DFT results

[r2SCAN] Mg6SiGe3 (Amm2): mass per unit volume = 3.328 g/cm3, mean NN distance = 2.653 Å, cell parameter a = 4.076 Å, length of lattice vector b = 9.812 Å, c = 9.777 Å, mean Si NN distance = 2.415 Å
[PET-MAD-S 1.6 (machine-learned potential)] BaZnSn2 (Cmcm), (001) surface, 9.5 Å film: γ_surf = 0.57 J m-2
[PBEsol] Hf2Ni2Zn3 (C2/m): D(E) averaged from about 0.2 eV below to about 0.2 eV above EF = 0.561 states/eV per atom
[AM05] Nb5Ge3 (P63/mcm), neutral O at an interstitial site (O(i)), supercell size: 32 atoms: D(E) averaged from about 0.4 eV below to about 0.4 eV above EF = 0.626 states/eV per atom